DFT results

Formula & Symmetry & Case & Theory & Remark & Heat of formation [eV per atom] \\
\hline
CoSn8 & P-62m & - & r²SCAN+rVV10 & - & 0.12 \\
BrC3Cl3N2S3 & P2_1/m & - & DFT (LDA) & doubtful: it includes the strain energy of another functional's geometry & 0.04 \\
Li2MgGeS4 & I-4 & - & PET-MAD-S 1.6 (machine-learned potential) & - & -1.23 \\
hexagonal Pd2Ge & P-62m & - & DFT-r2SCAN & - & -0.53 \\
SSe3Te2Zr3 & P3m1 & - & r²SCAN+D3(BJ) & - & -1.44 \\
TeSe2 & C2 & - & RPA@r²SCAN & - & -0.01 \\
intermetallic Mo5V3 & Cmmm & - & AM05 & doubtful: it includes the strain energy of another functional's geometry & -0.11 \\
CeFeGe2 & Cmcm & - & optB86b-vdW & doubtful: it includes the strain energy of another functional's geometry & -0.53 \\
ReWMo2Se8 (rhenium tungsten molybdenum selenide) & Imm2 & - & rev-vdW-DF2 & - & -0.51 \\
Ta2Au9Ni & P4/mmm & - & DFT-r2SCAN & - & 0.22 \\
CoO2Rh2Se2 & Imma & - & DFT-r2SCAN & - & -0.49 \\
intermetallic NbCu2Al & P6_3/mmc & - & PET-OMat-S (machine-learned potential) & - & -0.07 \\
ordered Ta0.625Nb0.375 & Im-3m & - & DFT-HSE06 & - & -0.01 \\
double perovskite Ca2MnO6W & - & - & DFT-PBEsol & - & -2.56 \\
ordered Ba2Al0.5In0.5SnP & Pm & - & DFT-r2SCAN & doubtful: it includes the strain energy of another functional's geometry & -0.89 \\
V6CrRu & Cmmm & - & DFT (LDA) & doubtful: it includes the strain energy of another functional's geometry & -0.17 \\
intermetallic La3RuPb & Pm-3m & - & DFT-PBEsol & - & -0.39 \\
Ca2HfFeO6 & Fm-3m & - & WC & doubtful: it includes the strain energy of another functional's geometry & -2.63 \\
Zn4MnSe4Te & I-4 & - & DFT-HSE06 & - & -0.85 \\
PbGe2Br6 & C2/m & - & DFT-HSE06 & doubtful: it includes the strain energy of another functional's geometry & -0.74 \\
TaNb2WC4 (tantalum niobium tungsten carbide) & R-3m & R-3m-type order, 20% pairs of dissimilar atoms & DFT-r2SCAN & - & -0.48 \\
ordered Zr0.5Ti0.5FeIrGa & P-4m2 & - & DFT-r2SCAN & - & -0.56 \\
Ni8Si (nickel silicide) & I4/mmm & - & MACE-MPA-0 (machine-learned potential) & - & -0.18 \\
cesium magnesium fluoride & Pm-3m & relaxed from Pm-3m & DFT-HSE06 & - & -3.28 \\